Calculated properties

According to PBEsol, In2AuSb3 (Imm2) has a lowest optical phonon at the zone centre (negative if imaginary) of 26.50 cm⁻¹. At the PET-MAD-S 1.6 (machine-learned potential) level, WMo2Si6 (C222) ([100] axis strained uniaxially by -2%) (remark: without LO-TO splitting) shows a highest zone-center phonon of 418 cm⁻¹. At the GFN1-xTB (tight binding) level, indium nitride (F-43m) shows a Vickers hardness (empirical estimate) of 4.653 GPa, a longitudinal speed of sound in a polycrystal of 4.393 km/s, a transverse speed of sound in a polycrystal of 2.240 km/s and an elastic Debye temperature of 288.3 K. Experiment gives InN (P63mc) a Debye temperature of 660 K (298 K). Experiment gives InN (wurtzite, P63mc) a Knoop hardness of 1140 kgf/mm², or 11.18 GPa. At the SevenNet-l3i5 (machine-learned potential) level, ordered Rb0.6Na0.4Br (I4/mmm) (at p = 6 GPa) shows a volume of 29.3 Å³ per atom.